Computed values

orthorhombic Th₂Cu₂Sn in Cmmm / r2SCAN+rVV10 / magnetization M 0.00 μ_B/atom
trigonal BaBi₂O₆ in P-31m / PBE0 / calculated direct band gap 3.72 eV / calculated Eg^SOC 3.71 eV / mass per unit volume 6.94 g/cm3 / signed distance to the hull of all other phases (positive above) -11 meV/atom [observed: optical gap = 2.6 eV (diffuse reflectance), optical gap = 1.93 eV (diffuse reflectance)]
rhombohedral Sm₆NpO₁₂ in R-3 / r2SCAN / heat of formation -3.70 eV per atom
hexagonal Li₆Sb₂As in P-62m / r2SCAN / bulk modulus B0 37 GPa
(100) cubic VOs surface in Pm-3m / r2SCAN / surface energy σ 3.09 J m-2
SrAl2Si2 in P-3m1 / G0W0 from r2SCAN / G0W0 electron lifetime at 2 eV 13.2 fs / electron λ_inel (2 eV, G₀W₀) 8.8 nm / electron λ_inel (5 eV, G₀W₀) 2.63 nm / inelastic lifetime τ of 2 eV holes in the G0W0 approximation 8.2 fs / hot-hole inelastic mean free path λh at 2 eV from one-shot GW 4.2 nm
tetragonal Ir₃Si in I4/mcm / r2SCAN / mass per unit volume 18.32 g/cm3 / signed distance to the hull of all other phases (positive above) 28 meV/atom / E_coh per atom 6.88 eV per atom / DOS at EF 0.58 per eV per atom [observed: density = 18.52 g/cm³ (SeTl type)]
orthorhombic KPd₅As₃ in Cmcm / r2SCAN / bulk modulus B0 92 GPa
3R delafossite YCuO₂ / r2SCAN / heat of formation -2.59 eV per atom
(31-1) monoclinic SbTeSe₃ surface in P2₁/m / r2SCAN+rVV10 (remark: perhaps lowered by a distortion) / surface energy σ 0.19 J m-2
(20-21) hexagonal Sc₃Al surface in P6₃/mmc / r2SCAN / workfunction 3.55 eV
tetragonal lutetium tellurate in P4₂/mnm / HSE06 / calculated direct band gap 4.70 eV / calculated Eg^SOC 4.71 eV / mass per unit volume 8.10 g/cm3 / signed distance to the hull of all other phases (positive above) 52 meV/atom
(110) tetragonal Hg₃BeS₄ surface in I-42m / r2SCAN+rVV10 / surface energy σ 0.47 J m-2
orthorhombic YMoO₃ in Pnma, temperature: 300 / Boltzmann equation in the hybrid HSE06 / avg. phonon linewidth/frequency (300 K, BTE, HSE06) 4.40 % / off-diagonal share of the lattice thermal conductivity at 300 K in an HSE06 BTE calculation 23.00 %
tetragonal BeSO₄·4H₂O in I-4c2 / r2SCAN+rVV10 / heat of formation -1.40 eV per atom [observed: formation enthalpy = -2417.9 kJ/mol for BeSO4(H2O)4 (298 K)]
(111) monoclinic U₂NiGe₂ surface in C2/m / r2SCAN / surface energy σ 1.49 J m-2
(100) orthorhombic Cr₃Rh₇ surface in Amm2 / r2SCAN / surface energy σ 2.11 J m-2
monoclinic Rb₂Mn₃O₄ in C2/c / HSE06 / HSE06 BTE mean free path Λ50 at 50% thermal conductivity accumulation at 300 K 11.9 nm / HSE06-BTE ratio of four-phonon to total scattering for heat-conducting modes at T = 300 K 11.3 %
monoclinic Sc₇Ga₂Te₂ in C2/m / r2SCAN+rVV10 / volume per atom 22.5 Å³ per atom
(21-31) rhombohedral LiCu₆ surface in R-3 / r2SCAN / workfunction 4.37 eV
triclinic Li₃ZnNb₄O₁₂ in P1 / r2SCAN+DMFT at 600 K with no U on the anions / conductivity spectral weight from 0 to 0.5 eV in DMFT, normalised to its band-theory value 89 % / DMFT luminous transmittance of a 10 nm thick film 92.4 % / DMFT solar absorptance of a flat metal surface 83 % / absorption coefficient at a wavelength of 633 nm from dynamical mean-field theory 3.8 per μm / R(633 nm) from DMFT 9 % / band gap in the paramagnetic state (DMFT optics) 0.0 eV
MgNi4O8 in R-3m, gap: HSE06, wavelength: 290, period: 150, width: 45, height: 225 / r2SCAN+U with the gap of HSE06, with independent particles / film n at 290 nm 2.71 / extinction coefficient k of the film at 290 nm 2.21
(20-21) hexagonal V₂SiC surface in P6₃/mmc / r2SCAN / surface energy σ 2.21 J m-2
Hf2S in P63/mmc / r2SCAN / heat of formation -1.17 eV per atom
(110) orthorhombic Sc₄Pd₂In₅ surface in Pbam / r2SCAN / surface energy σ 1.10 J m-2
monoclinic Na₂CuFeO₄ in P2/m / HSE06 / HSE06 BTE mean free path Λ50 at 50% thermal conductivity accumulation at 300 K 23.7 nm / HSE06-BTE ratio of four-phonon to total scattering for heat-conducting modes at T = 300 K 6.2 %
(001) distorted antiperovskite Ca₃AsN surface / r2SCAN+rVV10 / surface energy σ 1.01 J m-2
Cu5MgO8 in I-4m2 / Boltzmann equation in r2SCAN+U (remark: without scattering by spins) / r2SCAN+U Boltzmann-transport phonon thermal conductivity anisotropy factor (highest/lowest direction) at T = 300 K 1.19 / lowest directional κL at 300 K (r2SCAN+U, phonon BTE) 12.15 W/(m·K) / average lattice thermal conductivity at 300 K (r2SCAN+U) 13.7 W/(m·K)
orthorhombic Ba₂La₃NdCu₂O₁₀ in Amm2 / Boltzmann equation in r2SCAN+rVV10 / proportion of κ_lat due to interband phonon tunnelling at 300 K (r2SCAN with vdW interactions) 15.4 % / mean relative phonon linewidth at 300 K (dispersion-corrected r2SCAN) 2.6 %
wurtzite cadmium telluride in P6₃mc / AMSET without the carriers' screening of phonons (r2SCAN's bands fitted to HSE06's, with spin-orbit coupling) / polar optical phonon (POP) fraction of intrinsic electron scattering at 600 K 95 % / ratio of the maximum n-type power factor along the best axis to the worst-axis power factor at the same carrier concentration (AMSET, 600 K) 1.2 / maximum n-type power factor along the best axis at 600 K (AMSET) 5.0 μW/(cm K²) / n-type electrical conductivity from AMSET at a carrier density of 10¹⁹ cm⁻³ and T = 600 K 265 S/cm / μn from AMSET at 600 K and 10¹⁹ electrons/cm³ 166 cm²/Vs
La3CuN3 in P4/mmm / Meep, on r2SCAN+rVV10 / extinction ratio of the wire-grid polariser at a wavelength of 193 nm 31.1 dB / WGP transmittance at 193 nm 28 %
La2W2N5H in Amm2 / r2SCAN / volume per atom 12.5 Å³ per atom